orthorhombic ZrIBr$_{2}$ (No. 38), $\mathrm{Se_{I}}$ center, 1 out of 8 by MS1 (remark: doubtful: it includes the strain energy of another functional's geometry) → substitution energy -0.4 eV
tetragonal ZnSnSb$_{2}$ (No. 122), $\mathrm{In_{Sn}}$ center, 1 out of 8 by DFT (r2SCAN) → substitution energy -0.1 eV
trigonal HfTi$_{4}$Te$_{10}$ (No. 164), $\mathrm{As_{Te}}$ center (site 5 of 5), 1 out of 30 by r2SCAN+D3(BJ) → substitution energy 0.7 eV
trigonal W$_{3}$MoSe$_{3}$Te$_{5}$ (No. 156), $\mathrm{Nb_{W}}$ center (next to 6 Se), 1 out of 9 by rVV10 → substitution energy -1.4 eV
W2B (I4/mcm), Se substituting for B, 1 in 8 by DFT (PBEsol) → substitution energy 3.9 eV
hexagonal TiCoSi (No. 189), $\mathrm{Cd_{Ti}}$ center, 1 out of 9 by MACE-MPA-0 (machine-learned potential) → substitution energy 2.8 eV
stannite-type Cu$_{2}$ZnGeSe$_{4}$, $\mathrm{Sn_{Cu}}$ center, 1 out of 8 by r2SCAN+rVV10 → substitution energy 2.1 eV
monoclinic LaPd$_{4}$Zn$_{8}$ (No. 12), $\mathrm{Cd_{Zn}}$ center (14-fold site), 1 out of 16 by hybrid DFT (HSE06) → substitution energy 0.1 eV
orthorhombic La$_{2}$Pd$_{3}$AgP$_{4}$ (No. 21), $\mathrm{Cu_{Pd}}$ center (4-fold site), 1 out of 9 by DFT (r2SCAN) → substitution energy 0.8 eV
rhombohedral Cd$_{5}$Hg$_{3}$S$_{4}$Se$_{4}$ (No. 160), $\mathrm{P_{Se}}$ center (site 2 of 4), 1 out of 12 by DFT (r2SCAN) → substitution energy 1.5 eV
tetragonal Ti$_{2}$FePt$_{2}$CuAl$_{2}$ (No. 115), $\mathrm{Ag_{Cu}}$ center, 1 out of 4 by MACE-MPA-0 (machine-learned potential) → substitution energy 0.6 eV
hexagonal LiAuC$_{2}$ (No. 187), $\mathrm{Ag_{Au}}$ center, 1 out of 12 by hybrid DFT (HSE06) (remark: doubtful: it includes the strain energy of another functional's geometry) → substitution energy 0.6 eV
mitrofanovite Pt$_{3}$Te$_{4}$, $\mathrm{N_{Te}}$ center (site 2 of 2), 1 out of 16 by DFT (PBEsol) → substitution energy 3.4 eV
orthorhombic Sb$_{2}$S$_{3}$, $\mathrm{B_{Sb}}$ center (3-fold site), 1 out of 24 by r2SCAN+D3(BJ) → substitution energy 0.5 eV
Cu3Au-type Ni$_{3}$Sn, $\mathrm{Zr_{Sn}}$ center, 1 out of 8 by DFT (PBEsol) → substitution energy -0.9 eV
orthorhombic Hf$_{2}$Zr$_{2}$CN (No. 65), $\mathrm{Cl_{N}}$ center, 1 out of 4 by DFT (PBEsol) → substitution energy 2.8 eV
monoclinic ZrNi$_{12}$ (No. 12), $\mathrm{Cu_{Ni}}$ center (12-fold site), 1 out of 24 by DFT (PBEsol) (remark: doubtful: it relaxed to a cell whose proportions differ from the given one's by over 8%) → substitution energy 0.1 eV
tetragonal TiAl$_{2}$ (No. 139), $\mathrm{Pb_{Al}}$ center, 1 out of 18 by TM (remark: doubtful: it includes the strain energy of another functional's geometry) → substitution energy 1.6 eV
tetragonal ZnTa$_{2}$N$_{4}$ (No. 141), $\mathrm{Cu_{Zn}}$ center, 1 out of 4 by r2SCAN+D3(BJ)-ATM → substitution energy 2.3 eV
rhombohedral Y$_{2}$TeS (No. 160), $\mathrm{I_{Te}}$ center, 1 out of 13 by r2SCAN+SOC (remark: doubtful: it includes the strain energy of another functional's geometry) → substitution energy 1.3 eV
orthorhombic YCu$_{4}$ (No. 69), $\mathrm{Sc_{Y}}$ center, 1 out of 6 by MACE-MPA-0 (machine-learned potential) → substitution energy 0.2 eV
Cu4ZnAl3 (Pmma), Sn substituting for Al (site 1 of 3), 1 in 12 by r2SCAN+SOC (remark: doubtful) → substitution energy 1.6 eV
tetragonal AgHg$_{2}$AlS$_{4}$ (No. 121), $\mathrm{Sb_{Hg}}$ center, 1 out of 8 by DFT-LDA (remark: doubtful: it includes the strain energy of another functional's geometry) → substitution energy 1.6 eV
hexagonal Mg$_{4}$Ir$_{2}$GeSi (No. 187), $\mathrm{As_{Ge}}$ center, 1 out of 4 by LDA+SOC (remark: doubtful: it includes the strain energy of another functional's geometry) → substitution energy 0.0 eV
Ba3LaSn2O9 (P-3m1), Al substituting for Sn, 1 in 4 by r2SCAN+SOC → substitution energy -1.1 eV
alpha-PbO, $\mathrm{Ti_{Pb}}$ center, 1 out of 16 by DFT (r2SCAN) (remark: doubtful: it includes the strain energy of another functional's geometry) → substitution energy -2.3 eV
Ba2Nb5O9 (P4/mmm), Hf substituting for Ba, 1 in 4 by DFT (r2SCAN) → substitution energy 5.1 eV
tetragonal Y$_{4}$Ru$_{3}$Rh (No. 123), $\mathrm{Ag_{Ru}}$ center (site 2 of 3), 1 out of 12 by hybrid DFT (HSE06) → substitution energy -0.3 eV
monoclinic Ge$_{6}$Si$_{5}$C$_{3}$ (No. 8), $\mathrm{N_{C}}$ center (next to 4 Ge), 1 out of 6 by DFT-LDA (remark: doubtful: it includes the strain energy of another functional's geometry) → substitution energy -1.0 eV
trigonal Ca$_{3}$Ag$_{3}$As$_{2}$Sb (No. 157), $\mathrm{Au_{Ag}}$ center, 1 out of 18 by r2SCAN+SOC (remark: doubtful: it includes the strain energy of another functional's geometry) → substitution energy -0.1 eV
tetragonal RhPt$_{3}$ (No. 139), $\mathrm{Au_{Rh}}$ center, 1 out of 8 by hybrid DFT (HSE06) → substitution energy 0.3 eV
hexagonal Co$_{3}$N (No. 182), $\mathrm{Br_{N}}$ center, 1 out of 6 by DFT (PBEsol) → substitution energy 5.3 eV